Br-covered Mo(110) at a coverage of 7.2 Br atoms/nm², starting from the clean surface, 0.84 nm² cell / r2SCAN+rVV10 (remark: from a provisional projection) / mean Br-Mo ICOHP (added Br bonded to 3 Mo) -1.85 eV / mean Br-Mo bond order ICOBI (added Br bonded to 3 Mo) 0.29